Q: What does r2SCAN+rVV10//rev-vdW-DF2 give for the elementary step MoI2* + H* → MoI* + HI* on Mo(321) (remark: this method puts whole depositions too far uphill)?
A: The reaction energy at infinite separation of the adsorbed species is 2.79 eV.

Task: estimate the RPBE//rev-vdW-DF2 result for the surface reaction Ti(C2H5)I3* → Ti(C2H4)I3* + H* on the Al-terminated γ-TiAl(110) surface (remark: this method puts whole depositions too far uphill).
Answer: reaction energy at infinite separation of the adsorbed species 0.23 eV

Q: What does r2SCAN+rVV10//rev-vdW-DF2 give for the reaction TiBr* + H* → Ti* + HBr* on Si-terminated C49-TiSi2(021) (axes a < c < b) (remark: this method puts whole depositions too far uphill)?
A: The reaction energy at infinite separation of the adsorbed species is 2.57 eV.

Task: estimate the rev-vdW-DF2//r2SCAN+rVV10 result for the reaction Hf(NMe2)4 → C8H23HfN4* + H* (by C-H scission; Hf(NMe2)4 = tetrakis(dimethylamido)hafnium) at a full inhibitor layer of HCOOH (bound by HCOOH → CHO2* + ½ H2; 6.7 per nm²) on clean (111) surface of copper (1.48 nm² supercell) (remark: not checked against measurements; the inhibitors move aside, over an unknown barrier).
Answer: ΔEr for forming the adsorbed products from the non-interacting reactants -1.05 eV

Q: What does rev-vdW-DF2 give for Ti(N(CH3)2)* → Ti* + N(CH3)2* over the N/Ti-terminated TiN (100) surface (remark: this method puts whole depositions too far uphill)?
A: The reaction energy at infinite separation of the adsorbed species is 1.16 eV.

Task: estimate the rev-vdW-DF2 result for SiBr3CH3(a) → SiBr2CH3(a) + Br(a) on the Si-terminated (10-12) face of NbSi2 (remark: not checked against measurements).
Answer: reaction energy at infinite separation of the adsorbed species -1.27 eV

Task: estimate the r2SCAN+rVV10//rev-vdW-DF2 result for Ni(CH3CH(CH2)NC(CH3)NCH(CH3)CH3)* → Ni* + CH3CH(CH2)NC(CH3)NCH(CH3)CH3* over the Al/Ni-terminated NiAl (110) surface (remark: this method puts whole depositions too far uphill).
Answer: reaction energy at infinite separation of the adsorbed species 0.34 eV

Q: What does HSE06-D3(BJ)//r2SCAN+rVV10 give for the reaction Ru(EtCp)* + H2 → RuH* + EtCpH on methylated amorphous SiO2 (a model of SiOCH), with 2.8 Si-CH3 and 1.4 OH per nm², carrying the product of O-H* + Ru(EtCp)(dmpd) → O-Ru(EtCp)* + Hdmpd (1.45 nm² supercell) (remark: not checked against measurements; a structure isn't fully relaxed; one patch of a glass that a learned potential made; the precursor's own reaction is doubtful; the slab may have a lower form)?
A: The reaction energy from the separated reactants to the separated products is 3.78 eV.

Task: estimate the optB88-vdW//rev-vdW-DF2 result for the surface reaction CHCHO_ads → C2H2_ads + O_ads on single-crystal Ru(0001) (remark: not checked against measurements).
Answer: reaction energy at infinite separation of the adsorbed species -1.00 eV

Task: estimate the rev-vdW-DF2 result for CH3N(C)CHCH* dissociation to CH3N(C)CHC* + H* on the CoAl(110) surface exposing both Al and Co (remark: not checked against measurements; the program warned about an electronic state).
Answer: reaction energy at infinite separation of the adsorbed species -0.38 eV

Task: estimate the r2SCAN+rVV10//rev-vdW-DF2 result for the elementary step RhHCl2* + H* → RhCl2* + H2* on Rh(111) (remark: this method puts whole depositions too far uphill; the slab's lower magnetic state isn't used).
Answer: reaction energy at infinite separation of the adsorbed species 0.44 eV

Q: What does rev-vdW-DF2 give for the reaction AlH(N(CH3)3)* → Al(N(CH3)3)* + H* on Ni(111) (remark: this method puts whole depositions too far uphill)?
A: The reaction energy at infinite separation of the adsorbed species is -0.28 eV.

Task: estimate the r2SCAN+rVV10//rev-vdW-DF2 result for the reaction Al(CH3CH(CH2)CH3)2* + TiF4* → Al(CH3CH(CH2)CH3)2F* + TiF3* on Al-terminated Al3Ti(110) (remark: this method puts whole depositions too far uphill; may include the slab's own magnetism).
Answer: reaction energy at infinite separation of the adsorbed species 0.36 eV

Task: estimate the rev-vdW-DF2 on r2SCAN+rVV10 geometries result for the reaction B-O + H2 → B-H + H-O of one molecule with one B-O bond in borophosphosilicate glass (Si28B6P4O75, B:P:Si = 3:2:14) (3 typical bonds, averaged) (remark: the same calculation in r2SCAN+rVV10 missed its lab check on reaction energies; the glass is a bond-switching model; at some sites the attacked bond doesn't fully break).
Answer: energy of reaction from the separated gas molecule and glass, negative when energetically favored 0.86 eV

Task: estimate the RPBE//r2SCAN+rVV10 result for the etch step (*Si)SiF3 + F(g) → *Si• + SiF4(g) (F• breaking the last Si-Si back bond; once the site has reacted with 2 HF) on mono-H-terminated Si(100)-(2×1) (one H bonded to each dimer atom) (1.18 nm² surface cell) (remark: not checked against measurements; its electronic state is in doubt).
Answer: ΔE from separated reactants to adsorbed products, prior to desorption -4.44 eV and desorption energy of the product molecule -0.23 eV

Task: estimate the r2SCAN+rVV10//rev-vdW-DF2 result for the reaction SiCl2* → SiCl* + Cl* on Ir(111) (remark: not checked against measurements).
Answer: reaction energy at infinite separation of the adsorbed species -0.38 eV